Simulation summary

r2SCAN+rVV10 predicts that a free-standing (101) film of 8 cation layers cut from tetragonal (P42/nmc) HfO2 (indexed on a 3.6 × 3.6 × 5.2 Å cell, with 4 H2O taken up on each face per 45 Å² cell) (remark: not checked against measurements; it may have no barrier to the lower form; only metastable) has an energy relative to the bulk monoclinic (P21/c) phase and free H2O at 0 K of 79.1 meV per cation and an energy above the lowest structure found for this film of 30 meV per cation.